DFT results

HSE06 gives near-interface Sb_Si in the Si₄O₅N₂/Si(001) system (1.2 Å into the amorphous Si4O5N2 from interface 2, at a site bonded to 1 N + 3 O) (remark: one site in one model; not converged with the cell's size; this method missed its lab check) a transition level above valence band of amorphous Si4O5N2 (0/-1) of 3.28 eV and a transition level below conduction band of amorphous Si4O5N2 (0/-1) of 2.72 eV.